{"compound": "pristine Ru(0001)", "system": "reaction C3H8ClSi* + H2O → SiMe3Cl + OH* at a full inhibitor layer of chlorotrimethylsilane (bound by SiMe3Cl → SiC3H8Cl* + ½ H2; 2.5 per nm²), 1.57 nm² cell, gas at 10 Pa", "method": "transition-state theory on optB88-vdW//r2SCAN+rVV10", "remark": "r2SCAN+rVV10 missed its lab check on layers' densities and losses; a barrierless path may exist; a higher saddle may lie on the way; includes a rearrangement of the surface; other bonds change too; some of the layer's molecules broke further as it was packed; the loss may only thin the layer", "log10 of the net rate per site in s⁻¹ at 150 °C, ignoring competing reactions": 1.2, "log10 of the net rate per site in s⁻¹ at 250 °C, ignoring competing reactions": 1.1, "log10 of the net rate per site in s⁻¹ at 350 °C, ignoring competing reactions": 1.1, "log10 of the net rate per site in s⁻¹ at 450 °C, ignoring competing reactions": 1.1}